Calculated properties

PuO₂ in Fm3̄m, neutral vacancy on the oxygen sublattice (V_O), cell size N_atoms = 24 by TM (remark: doubtful) → density of states N(E) averaged over approximately EF ± 0.4 eV 0.835 states/eV per atom, spin polarization P close to the Fermi level 99.79 %
SrNiCuSi in P6̄m2, gold replacing copper (Au_Cu), on 1 of 8 sublattice sites by PBEsol → density of states N(E) averaged over approximately EF ± 0.4 eV 0.492 states/eV per atom